First-principles data

Mg3HfPt4 (space group Pmma) was studied in r2SCAN, where its average atomic basin volume of magnesium from Bader analysis equals 5.2 Å³, its average atomic basin volume of hafnium from Bader analysis equals 12.5 Å³ and its average atomic basin volume of platinum from Bader analysis equals 25.4 Å³.
Within r2SCAN, CaPtAl (space group No. 62) is found to have an average atomic basin volume of calcium from Bader analysis of 13.2 Å³, an average atomic basin volume of platinum from Bader analysis of 36.3 Å³ and an average atomic basin volume of aluminum from Bader analysis of 10.2 Å³.
Within r2SCAN, GdNiSb (space group F-43m) is found to have an average atomic basin volume of gadolinium from Bader analysis of 17.7 Å³, an average atomic basin volume of nickel from Bader analysis of 16.6 Å³ and an average atomic basin volume of antimony from Bader analysis of 30.5 Å³.
La2UO6 (space group No. 71) was studied in r2SCAN, where its average atomic basin volume of lanthanum from Bader analysis equals 17.6 Å³, its average atomic basin volume of uranium from Bader analysis equals 14.1 Å³ and its average atomic basin volume of oxygen from Bader analysis equals 13.0 Å³.
MnPt3O6 (space group No. 65) was studied in r²SCAN+U, where its average atomic basin volume of manganese from Bader analysis equals 10.1 Å³, its average atomic basin volume of platinum from Bader analysis equals 14.4 Å³ and its average atomic basin volume of oxygen from Bader analysis equals 10.2 Å³.
Within r²SCAN+rVV10, anti-Th3P4-type Gd4Sb3 is found to have an average atomic basin volume of gadolinium from Bader analysis of 20.6 Å³ and an average atomic basin volume of antimony from Bader analysis of 38.8 Å³.
Within r²SCAN+rVV10, GeTaSe4 (space group No. 12) is found to have an average atomic basin volume of germanium from Bader analysis of 14.1 Å³, an average atomic basin volume of tantalum from Bader analysis of 13.3 Å³ and an average atomic basin volume of selenium from Bader analysis of 28.2 Å³.
Ba4Re2O9(BO3) (space group No. 8) was studied in r2SCAN, where its average atomic basin volume of barium from Bader analysis equals 22.4 Å³, its average atomic basin volume of rhenium from Bader analysis equals 9.6 Å³, its average atomic basin volume of boron from Bader analysis equals 1.6 Å³ and its average atomic basin volume of oxygen from Bader analysis equals 13.6 Å³.